First-principles data

1. barium zirconium oxide BaZrO3 in I4/mcm, Si_O (4-fold site), 1 in 24: revM11 calculated energy of the lowest unoccupied state relative to the highest occupied state 6.820 eV, net spin magnetization integrated over the cell 2 Bohr magnetons, largest single-site spin moment (m_max) 0.531 Bohr magnetons
2. In4N3As in P3m1, v_N[0] (site 2 of 3), 32-atom cell: optB88-vdW calculated energy of the lowest unoccupied state relative to the highest occupied state 0.000 eV
3. ordered HgGeP1.5As0.5 in C2, Si_P (site 2 of 2), 1 in 12: r2SCAN meta-GGA calculated energy of the lowest unoccupied state relative to the highest occupied state 0.000 eV
4. chalcopyrite ZnSiP2 in I-42d, Pt_Zn, 1 in 8: r2SCAN meta-GGA calculated energy of the lowest unoccupied state relative to the highest occupied state 0.000 eV